{"compound": "TiSSe", "space_group": "P3m1", "system": "sheet, 5 layers", "method": "optB88-vdW", "remark": "doubtful", "workfunction [eV]": 5.59}
{"compound": "Bi2Te3", "space_group": "R-3m", "method": "LDA (VWN)", "theoretical band gap [eV]": 0.19, "measured": "band gap 0.15 eV (tellurobismuthite)"}
{"compound": "cubic ZnRbF3", "method": "HSE", "theoretical band gap [eV]": 6.04}
{"compound": "AlGaInP3", "space_group": "P3m1", "system": "lead substituting for indium, 1 of 4 replaced", "method": "GGA-PBEsol", "unit cell dimension a [Å]": 3.962, "c [Å]": 9.829, "average distance from the impurity site to the 4 nearest atoms [Å]": 2.646, "lattice volume change on a per-atom basis [%]": 1.647}
{"compound": "delta′-Ti2N", "method": "GGA-PBE", "mean density of states in a window of roughly ±0.2 eV centred on E_F [states/eV per atom]": 0.426}
{"compound": "rutile GeO2(100) slab", "space_group": "P42/mnm", "system": "6.6-Å-thick slab", "method": "GGA-PBEsol", "IP [eV]": 8.48}
{"compound": "ZrSi2", "space_group": "Cmcm", "system": "neutral vacancy on the silicon sublattice (next to 2 Si and 6 Zr), supercell size: 30 atoms", "method": "GGA-PBE", "mean density of states in a window of roughly ±0.4 eV centred on E_F [states/eV per atom]": 0.263}
{"compound": "KRbBrI", "space_group": "P4/mmm", "system": "neutral antisite rubidium on the potassium sublattice, 32 atoms per supercell, pure elements as reference", "method": "MACE-MPA-0 (machine-learned potential)", "defect formation energy [eV]": -0.01}